Calculated properties

Crystal & System & Method & Remark & Result \\
\hline
bare Pnma-NiSi(010) (shortest cell edge along b) & Si atom (in Cl3Si; bonded to 3 Cl, and to Si of the surface) of reacted SiCl4 (split into Cl3Si (on Ni and Si) and Cl (on Si)), areal coverage of 0.89 per square nanometer & PBEsol ΔSCF on r2SCAN+rVV10 geometries & its lab check passed, but had no case like this; the thin slab distorts; the surface is metastable, as it has a lower form; other products may be lower & Si 2p3/2 core-level binding energy relative to E$_F$ (calibrated against one experimental peak) 101.86 eV; ΔBE(Si 2p3/2) vs. the substrate peak 2.09 eV \\
bare Si(100) p(2×2) surface with tilted dimers & surface Si atom (bonded to H and 3 Si; 0.2 Å below the adsorbate-free surface's top heavy atom) beside reacted HBr (split into Br (on Si) and H (on Si)), areal coverage of 0.85 per square nanometer & r2SCAN ΔSCF on r2SCAN+rVV10 geometries & its lab check passed, but had no case like this; other products may be lower & Si 2p3/2 XPS peak position on a binding-energy scale zeroed at the adsorbate-free surface's vacuum level and calibrated with one measured line 104.59 eV; ΔBE(Si 2p3/2) vs. the substrate peak 0.35 eV; Si 2p3/2 XPS shift due to initial-state effects, measured from the substrate's own peak 0.12 eV; final-state (screening) contribution to the Si 2p3/2 binding energy shift from the substrate line 0.23 eV \\
α-cristobalite SiO$_2$ (101) with silanol number α$_{OH}$ = 4.9 nm⁻² (single silanols) & surface Si atom (bonded to 3 O, and to Ge of the adsorbate; 1.7 Å below the adsorbate-free surface's top heavy atom) beside reacted GeH2 (turned into GeH3O (with OH from the slab, on Si)), areal coverage of 0.61 per square nanometer & HSE06 ΔSCF on r2SCAN+rVV10 geometries & its lab check passed, but had no case like this; other products may be lower & Si 2p3/2 XPS peak position on a binding-energy scale zeroed at the adsorbate-free surface's vacuum level and calibrated with one measured line 108.05 eV; ΔBE(Si 2p3/2) vs. the substrate peak -0.64 eV \\
Si-terminated bare CoSi$_2$(111) surface (outermost trilayer Si-Co-Si) & surface Si atom (bonded to 3 Co and 3 Si, and to Al of the adsorbate; level with the adsorbate-free surface's top heavy atom) beside intact adsorbed AlEt3, areal coverage of 0.91 per square nanometer & PBEsol ΔSCF on r2SCAN+rVV10 geometries & its lab check passed, but had no case like this; at best metastable, as a reacted form is lower & Si 2p3/2 core-level binding energy relative to E$_F$ (calibrated against one experimental peak) 98.99 eV; ΔBE(Si 2p3/2) vs. the substrate peak -0.59 eV \\
bare monoclinic-phase ZrO$_2$ ($\bar{1}$11) substrate & Si atom (in F3Si; bonded to 3 F, and to O of the surface) of reacted SiF4 (split into F3Si (on O and Zr) and F (on Zr)), areal coverage of 0.75 per square nanometer & r2SCAN ΔSCF on r2SCAN+rVV10 geometries & its lab check passed, but had no case like this; other products may be lower & Si 2p3/2 XPS peak position on a binding-energy scale zeroed at the adsorbate-free surface's vacuum level and calibrated with one measured line 109.47 eV \\
clean C54 TiSi$_2$(001) surface & Si atom (in Cl2Si2; bonded to Cl and Si, and to 2 Si and 2 Ti of the surface; one of 2 alike) of reacted Si2Cl6 (split into Cl2Si2 (on Si and Ti), 3 × Cl (on Ti) and Cl (on Si and Ti)), areal coverage of 0.64 per square nanometer & RPBE ΔSCF on r2SCAN+rVV10 geometries & its lab check passed, but had no case like this; the thin slab distorts; the surface is metastable, as it has a lower form; other products may be lower & Si 2p3/2 core-level binding energy relative to E$_F$ (calibrated against one experimental peak) 99.81 eV; ΔBE(Si 2p3/2) vs. the substrate peak 0.73 eV \\
Mo(110), with half a layer of O in threefold hollows (2×1) & Si atom (in Cl3Si; bonded to 3 Cl, and to O of the surface) of reacted SiCl4 (split into Cl3Si (on O) and Cl (on Mo)), coverage 0.89 per nm² & RPBE ΔSCF on r2SCAN+rVV10 geometries & its lab check passed, but had no case like this; other products may be lower & Si 2p3/2 core-level binding energy relative to E$_F$ (calibrated against one experimental peak) 103.19 eV \\
clean Pt(111) surface & Si atom (in C3H9Si; bonded to 3 C, and to Pt of the surface) of the adsorbed product of the step SiMe3(NMe2) → SiMe3* + NMe2*, areal coverage of 0.94 per square nanometer & RPBE ΔSCF on r2SCAN+rVV10 geometries & its lab check passed, but had no case like this; the program warned about the relaxation's electronic state; the product may have lower forms & Si 2p3/2 core-level binding energy relative to E$_F$ (calibrated against one experimental peak) 99.24 eV \\
clean Cu(111) surface & Si atom (in Cl3Si; bonded to 3 Cl, and to Cu of the surface) of reacted SiCl4 (split into Cl3Si (on Cu) and Cl (on Cu)), areal coverage of 1.14 per square nanometer & PBEsol ΔSCF on r2SCAN+rVV10 geometries & its lab check passed, but had no case like this; other products may be lower & Si 2p3/2 core-level binding energy relative to E$_F$ (calibrated against one experimental peak) 101.41 eV \\
clean Rh(111) surface & Si atom (in C2H6ClSi; bonded to 2 C and Cl, and to Rh of the surface) of reacted SiMe2Cl2 (split into C2H6ClSi (on Rh) and Cl (on Rh)), areal coverage of 1.01 per square nanometer & RPBE ΔSCF on r2SCAN+rVV10 geometries & its lab check passed, but had no case like this; other products may be lower & Si 2p3/2 core-level binding energy relative to E$_F$ (calibrated against one experimental peak) 99.97 eV \\
OH-terminated m-HfO$_2$($\bar{1}$11) (terminal OH: 2.3 nm⁻², bridging OH: 2.3 nm⁻²) & Si atom (bonded to H and 3 N) of intact adsorbed SiH(NMe2)3, areal coverage of 0.76 per square nanometer & r2SCAN ΔSCF on r2SCAN+rVV10 geometries & its lab check passed, but had no case like this & Si 2p3/2 XPS peak position on a binding-energy scale zeroed at the adsorbate-free surface's vacuum level and calibrated with one measured line 106.53 eV \\
Ir(111), with a quarter layer of O in fcc hollows (2×2) & Si atom (bonded to 4 Cl) of intact adsorbed SiCl4, coverage 0.98 per nm² & PBEsol ΔSCF on r2SCAN+rVV10 geometries & its lab check passed, but had no case like this; at best metastable, as a reacted form is lower & Si 2p3/2 core-level binding energy relative to E$_F$ (calibrated against one experimental peak) 102.96 eV \\
amorphous Si3N4 with 4.3 NH2 and 4.3 NH per nm² & Si atom (in C3H9Si; bonded to 3 C, and to N of the surface) of the adsorbed product of the step N-H* + SiMe3(NMe2) → N-SiMe3* + HNMe2, coverage 0.86 per nm² & HSE06 ΔSCF on r2SCAN+rVV10 geometries & its lab check passed, but had no case like this; one small patch, and a learned potential made the glass; the surface is metastable, as it has a lower form; the product may have lower forms & Si 2p3/2 XPS peak position on a binding-energy scale zeroed at the adsorbate-free surface's vacuum level and calibrated with one measured line 104.52 eV; ΔBE(Si 2p3/2) vs. the substrate peak -0.75 eV \\
bare TiN(100) & Si atom (bonded to H and 3 Cl, and to N of the surface) of intact adsorbed SiHCl3, coverage 0.86 per nm² & r2SCAN ΔSCF on r2SCAN+rVV10 geometries & its lab check passed, but had no case like this; at best metastable, as a reacted form is lower & Si 2p3/2 core-level binding energy relative to E$_F$ (calibrated against one experimental peak) 101.94 eV \\
O-precovered Ru(0001) (0.25 ML, hcp sites, 2×2) & Si atom (in H4NSi3; bonded to H and N, and to O and 2 Ru of the surface; one of 2 alike) of reacted trisilylamine (split into H4NSi3 (on O and Ru) and 5 × H (on Ru)), areal coverage of 0.99 per square nanometer & RPBE ΔSCF on r2SCAN+rVV10 geometries & its lab check passed, but had no case like this; other products may be lower & Si 2p3/2 core-level binding energy relative to E$_F$ (calibrated against one experimental peak) 100.94 eV \\
p(2×2) asymmetric-dimer phase of clean Si$_{0.5}$Ge$_{0.5}$(100) & Si atom (in C4H12NSi; bonded to 2 C and N, and to Ge of the surface) of reacted SiMe2(NMe2)2 (split into C4H12NSi (on Ge and Si) and C2H6N (on Si)), areal coverage of 0.82 per square nanometer & PBEsol ΔSCF on r2SCAN+rVV10 geometries & its lab check passed, but had no case like this; one random arrangement of the alloy; other products may be lower & Si 2p3/2 XPS peak position on a binding-energy scale zeroed at the adsorbate-free surface's vacuum level and calibrated with one measured line 105.97 eV; ΔBE(Si 2p3/2) vs. the substrate peak 1.68 eV \\